Calculated properties

Q: What does r²SCAN-L give for AlAg$_8$ (I4/mmm)?
A: The density of states within about 0.2 eV of the Fermi energy is 0.277 states/eV per atom.

Task: estimate the r²SCAN+rVV10 result for Ag$_2$Cu$_3$Pt (P$\bar{3}$m1).
Answer: formation energy per atom 0.04 eV/atom